{"formula": "tetragonal Al4GaN2P3", "sg": "I-4m2, tetragonal", "xc": "DFT-HSE06", "remark": "without LO-TO splitting", "highest-frequency Γ mode without LO–TO splitting [cm^-1]": 622}
{"formula": "tetragonal Hf2Ge", "sg": "I4/mcm, tetragonal", "case": "+0.5% [110] uniaxial strain", "xc": "PET-MAD-S 1.6 (machine-learned potential)", "remark": "without LO-TO splitting", "highest-frequency Γ mode without LO–TO splitting [cm^-1]": 234}
{"formula": "rhombohedral PtCoF6", "sg": "R-3, rhombohedral", "case": "(10-10) biaxial strain, ε = +1.6%", "xc": "PBEsol+U", "largest local spin magnetic moment μ_spin [μB]": 2.779}
{"formula": "tetragonal HfMgN2", "sg": "I41/amd, tetragonal", "case": "[100] axis strained by +3.6%, remaining dimensions unchanged", "xc": "DFT-r2SCAN", "calculated min. direct gap [eV]": 1.205}
{"formula": "monoclinic GaY2P", "sg": "C2/m, monoclinic", "xc": "DFT-PBEsol", "a [Å]": 6.690, "unit cell dimension b [Å]": 3.854, "length of lattice vector c [Å]": 7.582, "density [g/cc]": 4.947, "mean NN distance [Å]": 2.809, "mean separation ⟨d⟩ between gallium and its 6 closest neighbors [Å]": 3.011}
{"formula": "monoclinic AlB3P4", "sg": "Cm, monoclinic", "case": "(010) biaxial strain, ε = +1.6%", "xc": "GFN1-xTB (tight binding)", "E(ε) − E(0) [meV per atom]": 6.415, "⟨σ_∥⟩ (tension positive) [GPa]": 4.397}
{"formula": "Ba3La3AlGa2Si3", "sg": "C2", "xc": "r²SCAN+SOC", "DOS near E_F (about ±0.4 eV) [states/eV per atom]": 0.595}
{"formula": "tetragonal La2SrTe2F4", "sg": "I4/mmm, tetragonal", "xc": "r²SCAN+D3(BJ)", "lowest Γ-point phonon frequency excluding acoustic modes (imaginary reported as negative) [cm^-1]": 63.37}
{"formula": "orthorhombic ZnSnMg2O4", "sg": "Pmm2, orthorhombic", "xc": "r²SCAN+rVV10", "ΔH_f [eV/atom]": -2.03}
{"formula": "rhombohedral MoLa6S12", "sg": "R-3, rhombohedral", "xc": "M06-SX", "calculated band gap E_g [eV]": 1.27}
{"formula": "VRh2Ni", "sg": "P4/mmm", "case": "on the lattice of TiRh2Ni", "xc": "DFT-r2SCAN", "remark": "doubtful", "mean NN distance [Å]": 2.622, "mean distance between the vanadium site and the 12 closest atoms [Å]": 2.651}
{"formula": "rhombohedral Mg2SeTe", "sg": "R3m, rhombohedral", "case": "(0001) biaxial strain, ε = -3.6%", "xc": "v2-sregTM", "calculated band gap E_g [eV]": 1.98}
{"formula": "ZnCdSn3O8", "sg": "Cm", "case": "+1% uniaxial strain along [010]", "xc": "DFT-r2SCAN", "static relative permittivity": 11.0}
{"formula": "HfPdCuGa", "sg": "F-43m", "xc": "vdW-DF2", "DOS near E_F (about ±0.2 eV) [states/eV per atom]": 0.419, "⟨v_F⟩ [10⁵ m/s]": 5.225, "VRH shear modulus G [GPa]": 9.96, "isotropic Young's modulus in the Voigt–Reuss–Hill (VRH) scheme [GPa]": 29.04, "elastic stiffness constant C11 [GPa]": 114.0, "elastic stiffness constant C12 [GPa]": 113.0}
{"formula": "tetragonal Al2In3N5", "sg": "I-4m2, tetragonal", "xc": "DFT-r2SCAN", "bulk modulus K [GPa]": 165}
{"formula": "monoclinic InSbS4", "sg": "C2/m, monoclinic", "xc": "PET-OMAD-S (machine-learned potential)", "ΔH_f [eV/atom]": -0.30}
{"formula": "tetragonal GaIn3Sb4", "sg": "P-4m2, tetragonal", "xc": "DFT-HSE06", "calculated min. direct gap [eV]": 0.265, "VRH shear modulus G [GPa]": 25.61, "isotropic Young's modulus in the Voigt–Reuss–Hill (VRH) scheme [GPa]": 64.76, "elastic stiffness constant C11 [GPa]": 84.18, "elastic stiffness constant C12 [GPa]": 18.73, "elastic stiffness constant C13 [GPa]": 34.04}
{"formula": "rhombohedral SnGe2Si2", "sg": "R3m, rhombohedral", "xc": "SevenNet-l3i5 (machine-learned potential)", "elastic stiffness constant C44 [GPa]": 27.12, "Poisson's ratio ν_H in the Hill approximation": 0.290, "Vickers hardness H_V from an empirical formula [GPa]": 4.379, "longitudinal sound velocity v_l (polycrystalline) [km s⁻¹]": 4.742, "polycrystalline shear wave velocity [km s⁻¹]": 2.581, "Debye temperature Θ_D from the average sound velocity [K]": 295.4}
{"formula": "BaAsH", "sg": "R3m", "case": "on the lattice of BaPH", "xc": "r²SCAN0", "calculated band gap E_g [eV]": 2.04}
{"formula": "tetragonal Zn2Rh2LaB", "sg": "P4/mmm, tetragonal", "xc": "MACE-MPA-0 (machine-learned potential)", "bulk modulus K [GPa]": 115}
{"formula": "tetragonal Al2GaInN4", "sg": "I-42m, tetragonal", "case": "under biaxial strain of +2.4% in the (001) plane, other dimensions fixed", "xc": "evGW0@r²SCAN", "calculated band gap E_g [eV]": 3.04}
{"formula": "Zn2Si", "sg": "Fm-3m", "case": "+1% biaxial strain in the (001) plane", "xc": "DFT-HSE06", "calculated band gap E_g [eV]": 0.00}
{"formula": "orthorhombic Rh2Nb", "sg": "Cmcm, orthorhombic", "case": "in the WRh2 lattice", "xc": "DFT-PBEsol", "DOS near E_F (about ±0.2 eV) [states/eV per atom]": 0.942}
{"formula": "tetragonal Ag2TeI4", "sg": "I4/m, tetragonal", "case": "(100) biaxial strain, ε = +1.6%", "xc": "DFT-HSE06", "length of lattice vector c [Å]": 7.994, "density [g/cc]": 4.918, "mean NN distance [Å]": 2.900, "shortest bond length from Ag to its first coordination sphere [Å]": 2.888, "largest Ag–ligand distance in the first coordination shell [Å]": 2.889, "ε_zz (z normal to the (100) plane) [%]": -0.020}